DFT results

Calculations on Fe2Pt3Mn3 [P4mm] with MACE-MPA-0 (machine-learned potential) yield a shear modulus (Hill average) of 78.06 GPa, a Young's modulus (Hill average) of 189.4 GPa, an elastic constant C11 of 189.5 GPa, an elastic constant C12 of 81.83 GPa, an elastic constant C13 of 77.75 GPa and an elastic constant C33 of 146.8 GPa. Calculations on Zr2LaNaO6 [Pmm2, orthorhombic] with DFT-PBEsol yield a volume of 14 Å³ per atom. With DFT (LDA), we obtain for Nb3ReS4Se4 [P3m1] (at 4 GPa) a density of states within about 0.4 eV of the Fermi level of 0.695 states/eV per atom, a spin polarisation near the Fermi level of 1.24 % and a largest spin moment on one atom of 0.175 μB. With DFT-PBEsol, we obtain for CoPtO2 [R-3m, rhombohedral] (remark: doubtful) a resistivity times mean free path, ρλ (along c) of 5880 10⁻¹⁶ Ω m². With GFN1-xTB (tight binding), we obtain for Bi3SbSeTe5 [Pm, monoclinic] (-0.8% [100] uniaxial strain) a volume of 29 Å³ per atom. With DFT-PBEsol, we obtain for a two-dimensional structure of InSbSe3 (remark: doubtful) an ionization potential of 5.3 eV. Calculations on Pb2HfSnO6 [P4/mmm] with DFT-r2SCAN yield a density of 9.729 g/cm³, a mean distance to the nearest neighbour of 2.211 Å, a lattice constant a of 4.110 Å, a lattice constant c of 8.159 Å and a mean distance from the Hf site to its 6 nearest neighbours of 2.055 Å. With RPBE, we obtain for Mg3Cd [Pm-3m] a volume of 23 Å³ per atom. With DFT-PBE, we obtain for a two-dimensional structure of ZnGeI4 an electron affinity of 4.2 eV. Calculations on SnHfZn2O6 [P21/c, monoclinic] ((010) in-plane biaxial strain of +3%) with DFT-PBEsol yield a mean electron effective mass of 0.26 electron masses. Calculations on Ni2CoPd [P-6m2] with DFT-PBE yield a net magnetic moment of 0.8 μB per atom. Calculations on ScInSn2Al2O8 [Pm] (at 3 GPa) with PET-OMat-S (machine-learned potential) yield a volume of 12 Å³ per atom. With PBE+D4, we obtain for AlAu [R-3m, rhombohedral] (remark: doubtful: it includes the strain energy of another functional's geometry) a formation energy of -0.3 eV per atom. When AlAu (β) is measured, the formation enthalpy is -77.4 kJ/mol. Calculations on hexagonal-diamond germanium (+3% [11-20] uniaxial strain) with DFT-PBE yield a mean transverse strain of -0.500 %. With DFT-r2SCAN, we obtain for zinc-blende tin monocarbide [F-43m, cubic] a density of 6.736 g/cm³, a mean distance to the nearest neighbour of 2.187 Å, a lattice constant a of 5.052 Å and a mean distance from the Sn site to its 4 nearest neighbours of 2.187 Å. Calculations on TiFeLa2S6 [Fm-3m, cubic] (under an applied pressure of 3 GPa) with DFT-r2SCAN yield a volume of 19 Å³ per atom.